First-principles data

DFT-PBE gives monoclinic AlAs₆Ga₄Sc (Cm) a mixing energy relative to Ga₂AlAs₃ and Ga₂ScAs₃ in the Cm structure of 4.923 meV atom⁻¹.